Simulation summary

[SevenNet-0 (machine-learned potential)] Zn2Ru2YC (P4/mmm) (remark: without LO-TO splitting): top optical phonon = 383 cm⁻¹
[PET-OMAD-S (machine-learned potential)] HfCuLaS4 (Imma) (remark: without LO-TO splitting): top optical phonon = 343 cm⁻¹
[r2SCAN] CuNiCoTa (Pmmm) (remark: without LO-TO splitting): top optical phonon = 247 cm⁻¹
[rigid-ion Morse (force field)] TiBaLi2O4 (I-42m) (remark: without LO-TO splitting): top optical phonon = 739 cm⁻¹